Simulation summary

tetragonal Ti<sub>2</sub>C (space group #136) / PBEsol+DMFT / largest paramagnetic-state d-shell local moment at long times: 0.078 μ_B / highest instantaneous on-site magnetic moment of the d electrons: 1.575 μ_B / mass enhancement factor: 1.147
MoW2Co (space group Ama2) / SevenNet-0 (machine-learned potential) / ΔE<sub>f</sub>: -0.06 eV per atom